Computed values

Compound  System  Theory  Remark  Result
amorphous In-Zn oxide (In:Zn = 5:1)  O atom (bonded to 3 In and 1 Zn; 3.28 Å from the defect) at interstitial H (charge +1; as a hydroxyl; nearest metals Zn at 2.3 Å, Zn at 2.3 Å, In at 2.5 Å, In at 2.6 Å and In at 2.7 Å)  LAK on r²SCAN geometries  such values missed their lab check; a learned potential made the glass  ¹⁷O C_Q -2.97 MHz
Ga-Zn-O in the amorphous phase (Ga:Zn at. ratio 5:1)  O atom (bonded to 3 Ga; 3.14 Å from the defect) at an O vacancy (charge +2; the missing O was bonded to 3 Ga; nearest metals Ga at 1.8 Å, Ga at 1.9 Å, Ga at 2.6 Å, Ga at 3.2 Å and Ga at 3.3 Å)  LAK on r²SCAN geometries  such values missed their lab check; a learned potential made the glass; includes a lasting rearrangement of the glass  ¹⁷O C_Q 5.61 MHz
amorphous oxide with a metal composition of In:Ga:Zn = 3:2:1  O atom (bonded to 2 Ga and 2 Zn; 2.93 Å from the defect) at interstitial H (charge -1; as H on metal; nearest metals Zn at 1.8 Å, In at 1.8 Å, In at 2.7 Å, Zn at 3.3 Å and Zn at 3.3 Å)  LAK on r²SCAN geometries  such values missed their lab check; a learned potential made the glass; usually not the lowest form at this charge  ¹⁷O C_Q 3.85 MHz
In-Ga-O in the amorphous phase (In:Ga at. ratio 1:2)  O atom (bonded to 1 In and 2 Ga; 3.39 Å from the defect) at an O vacancy holding two H (charge 0; as two H on metals; the missing O was bonded to 1 In and 2 Ga; nearest metals Ga at 2.0 Å, Ga at 2.2 Å, In at 2.3 Å, Ga at 2.8 Å and Ga at 3.5 Å)  r²SCAN  such values missed their lab check; a learned potential made the glass  ¹⁷O C_Q 4.79 MHz; EFG asymmetry parameter η 0.68
In-Ga-O in the amorphous phase (In:Ga at. ratio 2:1)  O atom (bonded to 1 In and 2 Ga at 1.90 to 2.18 Å), defect-free, melt-quenched sample 8  HSE06 on r²SCAN geometries  such values missed their lab check; a learned potential made the glass  ¹⁷O C_Q -3.92 MHz
amorphous oxide with a metal composition of In:Ga:Zn = 3:1:1  O atom (neighbours Zn at 2.18 Å (which has 5 O), In at 2.18 Å (5 O), In at 2.19 Å (6 O), In at 2.41 Å (5 O); 3.36 Å from the defect) at an O vacancy with one H 2.8 Å away (charge -1; as H on metal; the missing O was bonded to 3 In and 1 Ga; the metals nearest to the vacant site are Ga at 1.4 Å, In at 2.0 Å, In at 2.5 Å, In at 3.6 Å and Ga at 3.9 Å)  r²SCAN  such values missed their lab check; a learned potential made the glass; metals trap two of the electrons, and in HSE06 such forms are almost never as stable as charge +1  ¹⁷O C_Q -2.88 MHz; EFG asymmetry parameter η 0.21
In-Zn-O in the amorphous phase (In:Zn at. ratio 2:1)  O atom (bonded to 3 In and 1 Zn at 2.07 to 2.16 Å), defect-free, melt-quenched sample 5  HSE06 on r²SCAN geometries  such values missed their lab check; a learned potential made the glass  ¹⁷O C_Q -2.26 MHz
amorphous oxide with a metal composition of In:Ga:Zn = 5:1:6  O atom (neighbours Zn at 1.90 Å (which has 3 O), Zn at 1.97 Å (4 O), Zn at 2.04 Å (5 O), In at 2.48 Å (5 O); 2.96 Å from the defect) at interstitial H (charge -1; as H on metal; nearest metals Zn at 1.7 Å, In at 1.9 Å, Zn at 2.2 Å, Zn at 3.3 Å and Zn at 3.3 Å)  LAK on r²SCAN geometries  such values missed their lab check; a learned potential made the glass; usually not the lowest form at this charge  ¹⁷O C_Q -1.71 MHz; EFG asymmetry parameter η 0.53
amorphous oxide with a metal composition of In:Ga:Zn = 2:1:3  O atom (bonded to 1 In, 1 Ga and 1 Zn at 1.83 to 2.08 Å), defect-free, melt-quenched sample 3  HSE06 on r²SCAN geometries  such values missed their lab check; a learned potential made the glass  ¹⁷O C_Q 3.52 MHz
amorphous In2O3  O atom (bonded to 3 In; 3.67 Å from the defect) at an O vacancy with one H 2.5 Å away (charge -1; as H on metal; the missing O was bonded to 3 In; the metals nearest to the vacant site are In at 1.7 Å, In at 2.0 Å, In at 2.5 Å, In at 3.3 Å and In at 4.0 Å)  LAK on r²SCAN geometries  such values missed their lab check; a learned potential made the glass; it may ionize in a larger cell; metals trap two of the electrons, and in HSE06 such forms are almost never as stable as charge +1  ¹⁷O C_Q 3.31 MHz
In-Zn-O in the amorphous phase (In:Zn at. ratio 1:3)  O atom (bonded to 2 In and 2 Zn at 1.92 to 2.28 Å), defect-free, melt-quenched sample 6  r²SCAN  such values missed their lab check; a learned potential made the glass  ¹⁷O C_Q -2.48 MHz; EFG asymmetry parameter η 0.24
In-Zn-O in the amorphous phase (In:Zn at. ratio 1:2)  O atom (bonded to 2 In and 2 Zn at 2.07 to 2.24 Å), defect-free, melt-quenched sample 3  HSE06 on r²SCAN geometries  such values missed their lab check; a learned potential made the glass  ¹⁷O C_Q -1.96 MHz
In-Ga-O in the amorphous phase (In:Ga at. ratio 1:1)  O atom (bonded to 1 In and 2 Ga; 3.84 Å from the defect) (the higher in coupling of 2 such) at an O vacancy with one H 2.4 Å away (charge -1; as H on metal; the missing O was bonded to 1 In and 2 Ga; the metals nearest to the vacant site are Ga at 1.3 Å, In at 1.9 Å, Ga at 2.2 Å, Ga at 3.6 Å and In at 3.6 Å)  r²SCAN  such values missed their lab check; a learned potential made the glass; metals trap two of the electrons, and in HSE06 such forms are almost never as stable as charge +1  ¹⁷O C_Q 5.47 MHz; EFG asymmetry parameter η 0.08
amorphous oxide with a metal composition of In:Ga:Zn = 2:3:1  O atom (bonded to 1 In, 1 Ga and 1 Zn; 3.86 Å from the defect) at interstitial H (charge -1; as H on metal; nearest metals Zn at 1.6 Å, Ga at 1.7 Å, Ga at 3.2 Å, Ga at 3.5 Å and Zn at 3.6 Å)  LAK on r²SCAN geometries  such values missed their lab check; a learned potential made the glass; usually not the lowest form at this charge  ¹⁷O C_Q 4.77 MHz
Ga-Zn-O in the amorphous phase (Ga:Zn at. ratio 2:1)  O atom (bonded to 2 Ga and 2 Zn; 3.69 Å from the defect) at an O vacancy (charge 0; the missing O was bonded to 3 Ga; nearest metals Ga at 1.4 Å, Ga at 1.6 Å, Ga at 2.0 Å, Zn at 3.4 Å and Ga at 3.5 Å)  HSE06 on r²SCAN geometries  such values missed their lab check; a learned potential made the glass  ¹⁷O C_Q -4.32 MHz
amorphous oxide with a metal composition of In:Ga:Zn = 1:3:6  O atom (bonded to 2 Ga and 1 Zn; 3.61 Å from the defect) at interstitial H (charge +1; as a hydroxyl; nearest metals Zn at 2.5 Å, Ga at 2.7 Å, In at 2.8 Å, Zn at 3.0 Å and Zn at 3.1 Å)  HSE06 on r²SCAN geometries  such values missed their lab check; a learned potential made the glass  ¹⁷O C_Q 6.09 MHz
Ga-Zn-O in the amorphous phase (Ga:Zn at. ratio 1:1)  O atom (bonded to 1 Ga and 3 Zn at 1.90 to 2.03 Å), defect-free, melt-quenched sample 7  r²SCAN  such values missed their lab check; a learned potential made the glass  ¹⁷O C_Q -2.60 MHz; EFG asymmetry parameter η 0.79
In-Ga-O in the amorphous phase (In:Ga at. ratio 1:5)  O atom (bonded to 3 Ga; 3.78 Å from the defect) at interstitial H (charge +1; as a hydroxyl; nearest metals Ga at 2.4 Å, Ga at 2.5 Å, Ga at 2.6 Å, Ga at 3.0 Å and Ga at 3.4 Å)  r²SCAN  such values missed their lab check; a learned potential made the glass  ¹⁷O C_Q 4.85 MHz; EFG asymmetry parameter η 0.20
amorphous InGaZnO4  O atom (bonded to 2 Ga and 1 Zn; to 2 Ga and 2 Zn without the defect; 2.62 Å from the defect) at an O vacancy (charge +2; the missing O was bonded to 1 In, 1 Ga and 2 Zn; nearest metals Zn at 2.2 Å, Zn at 2.4 Å, Ga at 2.5 Å, In at 2.6 Å and Ga at 3.5 Å)  LAK on r²SCAN geometries  such values missed their lab check; a learned potential made the glass  ¹⁷O C_Q 3.24 MHz
Ga-Zn-O in the amorphous phase (Ga:Zn at. ratio 1:5)  O atom (bonded to 4 Zn; 3.84 Å from the defect) at interstitial H (charge -1; as a hydroxyl; nearest metals Ga at 2.4 Å, Zn at 2.4 Å, Zn at 2.8 Å, Zn at 3.0 Å and Zn at 3.1 Å)  LAK on r²SCAN geometries  such values missed their lab check; a learned potential made the glass; metals trap two of the electrons, and in HSE06 such forms are almost never as stable as charge +1; includes a lasting rearrangement of the glass  ¹⁷O C_Q -1.82 MHz
amorphous Ga2O3  O atom (bonded to 3 Ga; 3.57 Å from the defect) at an O vacancy (charge +2; the missing O was bonded to 3 Ga; nearest metals Ga at 1.6 Å, Ga at 2.5 Å, Ga at 2.7 Å, Ga at 3.2 Å and Ga at 3.3 Å)  r²SCAN  such values missed their lab check; a learned potential made the glass  ¹⁷O C_Q 6.60 MHz; EFG asymmetry parameter η 0.17
amorphous In-Ga-Zn oxide (In:Ga:Zn = 1:4:1)  O atom (bonded to 3 Ga at 1.84 to 1.91 Å), defect-free, quenched sample 5  HSE06 on r²SCAN geometries  such values missed their lab check; a learned potential made the glass  ¹⁷O C_Q 6.30 MHz
amorphous oxide with a metal composition of In:Ga:Zn = 1:2:1  O atom (neighbours Ga at 1.80 Å (which has 4 O), Zn at 1.91 Å (4 O), Ga at 1.97 Å (4 O); 2.47 Å from the defect) at interstitial H (charge -1; as H on metal; nearest metals Ga at 1.6 Å, Zn at 2.1 Å, In at 2.8 Å, Zn at 3.0 Å and Zn at 3.2 Å)  HSE06 on r²SCAN geometries  such values missed their lab check; a learned potential made the glass; usually not the lowest form at this charge  ¹⁷O C_Q 5.30 MHz; EFG asymmetry parameter η 0.46
Ga-Zn-O in the amorphous phase (Ga:Zn at. ratio 1:2)  O atom (bonded to 1 Ga and 2 Zn at 1.81 to 1.93 Å), defect-free, melt-quenched sample 6  HSE06 on r²SCAN geometries  such values missed their lab check; a learned potential made the glass; the sign means little, as η is near 1  ¹⁷O C_Q 4.32 MHz